Calculated properties

At the r²SCAN level, a Zn atom (bonded to 4 O at 1.95 to 2.03 Å) in low-density amorphous InGaZnO4 (4.75 g/cm³) (quenched sample no. 3, free of defects) (remark: such values missed their lab check; a learned potential made the glass) shows a ⁶⁷Zn C_Q of 9.7 MHz and a η (EFG) of 0.32.